{"formula": "Zr4CrN5", "sg": "#166", "xc": "SOGGA", "N(E) within ~0.2 eV of EF [states/eV per atom]": 0.324, "DOS spin polarization near EF [%]": -10.44, "largest atomic spin magnetic moment [μB]": 2.271}